First-principles data

Ba₂ReO₅(CN) (P4mm, No. 99) by r2SCAN+rVV10 => magnetic moment 0.00 μB per atom
AsP (C2/m) by r2SCAN+rVV10 => magnetic moment 0.00 μB per atom
AgH₃F₄ (R3̄, No. 148) by r2SCAN+D4 => magnetic moment 0.00 μB per atom
Ir4SnSi2 (I4/mcm) by DFT (r2SCAN) => magnetic moment 0.00 μB per atom
HfCrAl₆ (Cmmm, No. 65) by DFT (PBE) => magnetic moment 0.14 μB per atom
BaCaNH (R3m, No. 160) by PBE0 => magnetic moment 0.00 μB per atom
cubic CsLiMoO₄ by DFT (r2SCAN) => magnetic moment 0.00 μB per atom
BiPtI (R3̄m, No. 166) by r2SCAN+rVV10 => magnetic moment 0.00 μB per atom